DFT results

1. Ge2SeTe (R3m): DFT (LDA) calculated band gap 0.3 eV